Computed values

- Ga<sub>2</sub>BP<sub>3</sub> (#36): r²SCAN formation energy per atom -0.4 eV per atom
- CdGa4P4Se (R3m): r²SCAN+D3(BJ) formation energy per atom -0.5 eV per atom
- Li<sub>2</sub>SrTe<sub>2</sub> (#164): PET-OMat-S (machine-learned potential) formation energy per atom -1.3 eV per atom
- NaSbOCl<sub>4</sub> (#12): HSE06+D3(BJ) formation energy per atom -1.3 eV per atom
- Sr<sub>3</sub>CeHg<sub>4</sub> (#229): LDA (remark: doubtful: it includes the strain energy of another functional's geometry) formation energy per atom -0.5 eV per atom
- SrCaMgN<sub>6</sub>C<sub>6</sub>O<sub>6</sub> (#146): HSE06 formation energy per atom -1.2 eV per atom
- GaAlPBi (Pmm2): PET-OMAD-S (machine-learned potential) formation energy per atom -0.1 eV per atom
- In<sub>3</sub>Al<sub>4</sub>P<sub>4</sub>As<sub>3</sub> (#160): r²SCAN+rVV10 formation energy per atom -0.5 eV per atom
- Cu2TlAlSe4 (I-42m): SCAN formation energy per atom -0.5 eV per atom
- Mg4LaCd (P4/mmm): HSE06 formation energy per atom -0.1 eV per atom
- Cu<sub>2</sub>GeSTeSe (#4): PBEsol formation energy per atom -0.2 eV per atom
- Rb<sub>2</sub>KPdCl<sub>5</sub>F (#8): HSE06 formation energy per atom -1.6 eV per atom
- VTa<sub>4</sub>HfC<sub>6</sub> (#164): PBEsol formation energy per atom -0.7 eV per atom
- Fe<sub>4</sub>BiAs (#74): HSE06 formation energy per atom 0.1 eV per atom
- YbPd<sub>2</sub>Si<sub>2</sub> (#139): MACE-MPA-0 (machine-learned potential) formation energy per atom -0.8 eV per atom
- Dy2O2Se (P-3m1): PBEsol formation energy per atom -3.1 eV per atom
- SrCaRh4Sn4 (Cmmm): LDA (remark: doubtful: it includes the strain energy of another functional's geometry) formation energy per atom -0.6 eV per atom
- MgCdSe<sub>2</sub> (#8): PBEsol formation energy per atom -0.9 eV per atom
- Sc<sub>5</sub>Al<sub>3</sub>N<sub>8</sub> (#99): r²SCAN formation energy per atom -1.8 eV per atom
- NaCuHgSiSSe3 (P1): SevenNet-0 (machine-learned potential) formation energy per atom -0.5 eV per atom
- Mg<sub>2</sub>CdZn<sub>3</sub>Te<sub>6</sub> (#156): PBEsol formation energy per atom -0.4 eV per atom
- In<sub>7</sub>Sn<sub>3</sub> (#12): vdW-DF-cx (remark: doubtful: it includes the strain energy of another functional's geometry) formation energy per atom 0.0 eV per atom
- MgAgScTe<sub>3</sub> (#8): BLYP+SOC (remark: doubtful: it includes the strain energy of another functional's geometry) formation energy per atom -0.9 eV per atom
- Cu<sub>3</sub>PtNi<sub>2</sub> (#156): PET-OMat-S (machine-learned potential) formation energy per atom 0.0 eV per atom